Calculated properties

Q: What does PBEsol ΔSCF on HSE06 geometries give for a Si atom (bonded to 3 C at 1.85 to 1.92 Å; 1.9 Å from the defect's centre; 5.6 Å into the 4H-SiC from the interface) at a C vacancy (charge 0; 5.6 Å into the 4H-SiC from the interface) in a stack of SiO2 on 4H-SiC(1-100) (remark: atoms' shifts narrowly missed their lab check; one small model of the interface; the frozen core made Si's shifts 12% too large in test molecules)?
A: The core-level Si 2p binding-energy shift (relative to the mean line inside the 4H-SiC without the defect) is -0.51 eV, the initial-state part of the Si 2p shift (relative to the mean line inside the 4H-SiC without the defect) is 0.04 eV and the final-state (screening) part of the Si 2p shift (relative to the mean line inside the 4H-SiC without the defect) is -0.55 eV.

Q: What does PBEsol ΔSCF on HSE06 geometries give for a Si atom (bonded to 1 H at 1.45 Å, 1 O at 1.66 Å and 2 Si at 2.34 to 2.36 Å; bonded to the added H; 0.7 Å into the Si from the interface) at a regular Si-Si bond with added 2 H (charge 0; 1.2 Å into the amorphous SiO2 from the interface) in a stack of SiO2 on Si(001) (remark: atoms' shifts narrowly missed their lab check; one small model of the interface; the frozen core made Si's shifts 12% too large in test molecules)?
A: The core-level Si 2p binding-energy shift (relative to the mean line inside the Si without the defect) is 0.82 eV, the initial-state part of the Si 2p shift (relative to the mean line inside the Si without the defect) is 0.27 eV and the final-state (screening) part of the Si 2p shift (relative to the mean line inside the Si without the defect) is 0.55 eV.